DFT (PBEsol) run on nickel monoaluminide (NiAl) in Pm-3m, No. 221, [001] step on the (110) surface, (320) vicinal, 10.1 Å terraces, step height 1 layer, no reconstruction, 2nd-lowest-energy edge termination (PBEsol, midpoint μ), min. CN = 8 at Ni, Al deficit 0.5 atoms/period vs bulk + terraces (remark: the same calculation in r2SCAN+rVV10 missed its lab check) finished: step formation energy per period (chemical potentials midway between the pure elements' limits) = 921 meV, step formation energy per length (chemical potentials midway between the pure elements' limits) = 321.9 meV/Å, step formation energy per period (Ni-rich, at pure Ni's chemical potential) = 582 meV, step formation energy per period (Al-rich, at pure Al's chemical potential) = 1261 meV
r²SCAN+rVV10 run on amorphous SiO2 with 4.1×10¹⁴ OH/cm², reaction O-H* + Ru(cymene)(chd) → O-Ru(chd)(cymene·H)* (Ru(cymene)(chd) = (1,3-cyclohexadiene)(p-cymene)ruthenium) at a full inhibitor layer of acetic acid (bound by AcOH + OH* → C2H3O2* + H2O; 3.4 per nm²), cell footprint 1.45 nm² (remark: an unconfirmed saddle; one patch of a glass that a learned potential made; the slab has a lower form) finished: Bader charge of the reacting O atom at the transition state = -1.50 e, Bader charge of the reacting H atom at the transition state = 0.37 e, Bader charge of the reacting Ru atom at the transition state = 0.81 e, Bader charge of the reacting C atom at the transition state = -0.26 e
r²SCAN + T-matrix and Boltzmann transport run on diamond-cubic germanium in Fd-3m, No. 227, Te_Ge, 1×10²⁰ cm⁻³ of defects in the +2 charge state, neglecting phonon-carrier scattering (remark: this method missed its lab check on dopants that give free carriers) finished: reduction of the lattice thermal conductivity at 300 K = 28 %, added thermal resistivity at 300 K = 6.4 m K/kW
HSE06 on r²SCAN geometries run on amorphous InGaZnO4 (cooled at 3 K/ps), Zn atom (bonded to 4 O; 3.58 Å from the defect) at interstitial H (charge -1; as H on metal; nearest metals Zn at 1.8 Å, In at 2.0 Å, Zn at 2.1 Å, Ga at 3.1 Å and Ga at 3.4 Å) (remark: such values missed their lab check; a learned potential made the glass; usually not the lowest form at this charge; includes a lasting rearrangement of the glass) finished: quadrupole coupling C_Q of ⁶⁷Zn = -23.2 MHz
PBE0-D3(BJ)//ωB97X-D3(BJ) run on I atom elimination from CHFBrI upon gas-phase electron capture to leave the CHFBr⁻ anion (remark: not checked against measurements) finished: thermochemical threshold energy at 0 K = 0.87 eV
PBE0-D3(BJ) on r²SCAN+rVV10 geometries run on amorphous organosilicate dielectric (SiCOH) containing one -CH3 group per silicon atom (simulated as Si22C22O33H66), reaction Si-CH3 + H2O → Si-OH + CH4 of one molecule with one Si-CH3 bond, single site chosen for a low-energy transition state: bond length 1.84 Å, Si under attack with 3 O and 1 C neighbors, departing C with 3 H and 1 Si neighbors and angles to the bond of 111°, 111° and 112° (remark: the glass is a bond-switching model) finished: calculated gap of the cell at Γ (before the molecule comes) = 7.60 eV, calculated gap of the cell at Γ (with the molecule beside it, before it reacts) = 7.68 eV, calculated gap of the cell at Γ (at the transition state) = 6.78 eV, calculated gap of the cell at Γ (in the product) = 7.65 eV
HSE06 on r²SCAN geometries run on crystalline SiGe (F-43m) containing 6.25 Al_Ge impurities per hundred Ge sites (1.5×10²¹ cm⁻³), neutral dopants arranged periodically in an ordered alloy, fixed undoped r2SCAN cell, without spin-orbit interaction (remark: this method missed its lab check) finished: calculated change in the band gap on doping (between the host-like band edges) = -0.096 eV
PBE0-D3(BJ)//ωB97X-D3(BJ) run on the gas-phase dissociative electron attachment e⁻ + SnH(vinyl) → Sn(vinyl)⁻ + H (remark: not checked against measurements) finished: thermochemical threshold energy at 0 K = 1.41 eV
hybrid DFT (HSE06) run on V_O near the a-SiO2/a-InGaZnO4 interface, model 2, d_int = 1.8 Å (in a-SiO2, from interface #2) (remark: one site in one model; one charge is only metastable; this method missed its lab check) finished: transition level above valence band of amorphous InGaZnO4 (+2/+1) = 3.39 eV, transition level above valence band of amorphous InGaZnO4 (+2/0) = 2.79 eV
RPBE run on Σ11 (110) twist grain boundary in bcc Ta (remark: the same calculation in r2SCAN missed its lab check) finished: grain boundary energy = 0.655 J/m²
r²SCAN + Boltzmann transport with a constant mean free path run on La2IrIn8 in P4/mmm, No. 123, r²SCAN geometry (remark: not checked against measurements) finished: transverse orbital magnetoresistance Δρ/ρ (averaged over three axes, with field times mean free path at 100 T nm) = 3.7 %, transverse orbital magnetoresistance Δρ/ρ (averaged over three axes, with field times mean free path at 1000 T nm) = 74 %, longitudinal orbital magnetoresistance Δρ/ρ (averaged over three axes, with field times mean free path at 100 T nm) = 1.8 %, longitudinal orbital magnetoresistance Δρ/ρ (averaged over three axes, with field times mean free path at 1000 T nm) = 24 %
scalar-relativistic LDA run on homonuclear pair of neutral antimony atoms in isolation, lowest-lying state found, central collision (b = 0), energy in the centre-of-mass frame (remark: not checked against measurements) finished: distance of closest approach (at 1000 eV) = 0.734 Å, distance of closest approach (at 3000 eV) = 0.530 Å
DFT (PBEsol) run on hcp cobalt in P63/mmc, No. 194, diffusion of the Zn_Co-V_Co complex, path: the lowest for long-range travel within one plane finished: migration barrier = 1.09 eV
rev-vdW-DF2 run on CH3F(a) → CH3(a) + F(a) on the Ru(0001) facet finished: C-F distance in the transition state (breaking bond) = 1.77 Å, magnitude of the transition state's imaginary frequency (rigid slab) = 280 cm-1, net Bader charge on the adsorbate in the transition state = -0.41 e, zero-point correction to the forward barrier = -0.22 eV
r²SCAN on r²SCAN+rVV10 geometries run on unsupported 6-cation-layer (100) slab cleaved from ferroelectric o-ZrO2 (Pca21), polar axis along c, 1×2 supercell, clean surfaces, 2 Al substituting for Zr in the outermost cation layer, 1 O vacancy, both per 51 Å² supercell (remark: not checked against measurements) finished: solution energy (taking up corundum and giving off monoclinic ZrO2) = 0.082 eV per Al, change on doping in the vacuum-level step (face near the dopants minus far face) = 0.52 eV
PBEsol ΔSCF on r²SCAN+rVV10 geometries run on a-Al2O3 with OH coverage of 7.2 nm⁻², N atom (bonded to 2 C and Si, and to Al of the surface) of intact adsorbed SiH2(NMe2)2, 0.90 nm⁻² coverage (remark: its lab check passed, but had no case like this; one small patch, and a learned potential made the glass; the surface is metastable, as it has a lower form) finished: core-level N 1s binding energy (from the vacuum level of the adsorbate-free surface, calibrated to one measured line) = 404.87 eV
rev-vdW-DF2//r²SCAN+rVV10 run on hydroxylated (-111) surface of monoclinic HfO2, bearing 2.3 terminal and 2.3 bridging OH groups per square nanometre, reaction O-Hf(C5H5)(NMe2)2* + OH → O-Hf(C5H5)(NMe2)(OH)* + NMe2 (ligand's substitution by a radical; following O-H* + HfCp(NMe2)3 → O-Hf(C5H5)(NMe2)2* + HNMe2; the grafted Hf is bonded to two O of the surface), cell cross-section 1.31 nm² parallel to the surface (remark: not checked against measurements) finished: reaction energy (from the separated reactants to the separated products) = -2.27 eV
ωB97X-D3(BJ) run on metathesis reaction PtCl2(CO)2 + SiH2Cl2 → PtHCl(CO)2 + SiHCl3 in the gas phase finished: activation entropy at 298 K and 1 bar (from separated reactants, singlet path) = -173.7 J/(mol K), zero-point contribution to the activation enthalpy (from separated reactants, singlet path) = 2.1 kJ/mol
LAK on r²SCAN geometries run on amorphous In2O3 (a-In2O3), In atom (bonded to 7 O; 3.51 Å from the defect) at an O vacancy holding two H (charge 0; as two H on metals; the missing O was bonded to 4 In; nearest metals In at 2.1 Å, In at 2.4 Å, In at 2.7 Å, In at 2.8 Å and In at 3.5 Å) (remark: such values missed their lab check, which had only other elements; a learned potential made the glass; includes a lasting rearrangement of the glass) finished: quadrupole coupling C_Q of ¹¹⁵In = -52 MHz
ωB97M-V/C-PCM//B3LYP-D4 run on aqueous-phase Si–N bond breaking by HCl in silicon nitride modeled by the Si(NHSiH3)2F-NHSiH3 cluster, associative route in 1 M pre-associated etchant with 3 extra explicit solvent waters (remark: this method missed its lab check; ωB97M-V's Si-N barriers are far below those from measured etch rates) finished: Gibbs energy barrier at 25 °C (largest rise from the reactants or any minimum reached first, even off the path) = 83.0 kJ/mol, log10 of the Eyring rate per bond in s⁻¹ (25 °C, 1 mol/L of preassociated etchant) = -1.7
transition-state theory with Eckart tunneling on PBE0-D3(BJ)//ωB97X-D3(BJ) run on the gas-phase silylation ZnCl2 + Si2H6 → Zn(SiH3)Cl + SiH3Cl (remark: not checked against measurements) finished: log10 of the rate constant in cm³ molecule⁻¹ s⁻¹ (100 °C, high-pressure limit) = -28.2, log10 of the rate constant in cm³ molecule⁻¹ s⁻¹ (200 °C, high-pressure limit) = -25.0, log10 of the rate constant in cm³ molecule⁻¹ s⁻¹ (300 °C, high-pressure limit) = -22.9, log10 of the rate constant in cm³ molecule⁻¹ s⁻¹ (400 °C, high-pressure limit) = -21.4
hybrid DFT (HSE06) run on N-for-O substitution in amorphous In-Zn oxide with 1 In to every 5 Zn, O site with original O–Zn bond lengths of 1.93, 1.99, 2.04 and 2.07 Å, EF at the CBM, referenced to ½N2 and ½O2 (remark: a learned potential made the glass; not checked against measurements, and a related check on crystals missed; a single hole may be bound too weakly; one site in one model) finished: formation energy (charge 0) = 4.93 eV
PBEsol (partly with r²SCAN force constants) + T-matrix and Boltzmann transport run on wurtzite aluminum nitride, C_Al, orientationally averaged, 1×10²⁰ cm⁻³ defects in the -1 charge state, C displaced from the lattice site on relaxation, without phonon–carrier scattering (remark: the same calculation in r2SCAN missed its lab check on dopants that give free carriers; the defect's scattering is probably a little low) finished: reduction of the lattice thermal conductivity at 300 K = 48 %, added thermal resistivity at 300 K = 3.0 m K/kW
PBE0-D3(BJ)//ωB97X-D3(BJ) run on the gas-phase dissociative ionization e⁻ + Ru(chd) → Ru⁺ + chd + 2 e⁻, chd: 1,3-cyclohexadiene (remark: not checked against measurements; an atom's spin-orbit lowering may be too small) finished: thermochemical threshold energy at 0 K = 9.56 eV